Within r²SCAN, TiGeSi2O8 (space group Immm) (+0.8% biaxial strain in the (001) plane) is found to have a longest Ge–neighbour distance in the first coordination sphere of 1.947 Å and a strain perpendicular to the (001) plane of -0.185 %.
VTaGe₄ (space group C2/m) (at 20 GPa) was studied in r²SCAN, where its longest Ge–neighbour distance in the first coordination sphere equals 3.334 Å and its volumetric strain equals -9.857 %.
Within r²SCAN, SnGeO₄ (space group Cmmm) (+1.5% biaxial strain in the (001) plane) is found to have a longest Ge–neighbour distance in the first coordination sphere of 1.938 Å and a strain perpendicular to the (001) plane of -0.962 %.
Within r²SCAN, Ti₂GaGe₃ (space group Amm2) is found to have a longest Ge–neighbour distance in the first coordination sphere of 3.222 Å.
Ge2Sn4SiC (space group Amm2) (-1.6% uniaxial strain along [100]) was studied in r²SCAN, where its longest Ge–neighbour distance in the first coordination sphere equals 2.074 Å and its mean strain normal to the load axis equals 0.451 %.
K4SiGeP4 (space group I222) (-1% uniaxial strain along [001]) was studied in r²SCAN, where its longest Ge–neighbour distance in the first coordination sphere equals 2.346 Å and its mean strain normal to the load axis equals 0.218 %.
SnGe3SeTe3 (space group Pm) (-0.5% biaxial strain in the (001) plane) was studied in r²SCAN+rVV10, where its longest Ge–neighbour distance in the first coordination sphere equals 2.795 Å and its strain perpendicular to the (001) plane equals 0.203 %.
post-perovskite MgGeO₃ (-2% biaxial strain in the (010) plane) was studied in r²SCAN, where its longest Ge–neighbour distance in the first coordination sphere equals 1.896 Å and its strain perpendicular to the (010) plane equals 0.864 %.
SnGe (space group C2/m) (at 6 GPa) was studied in r²SCAN, where its longest Ge–neighbour distance in the first coordination sphere equals 2.582 Å and its volumetric strain equals -8.590 %.
Within r²SCAN, SiGe (space group Imm2) (-1.6% biaxial strain in the (001) plane) is found to have a longest Ge–neighbour distance in the first coordination sphere of 2.465 Å and a strain perpendicular to the (001) plane of 1.101 %.
Within HSE06, Zn₄Sn₃GeN₈ (space group P1) is found to have a longest Ge–neighbour distance in the first coordination sphere of 1.884 Å.
SnGe₅C₂ (space group Cmm2) was studied in PBEsol, where its longest Ge–neighbour distance in the first coordination sphere equals 2.527 Å.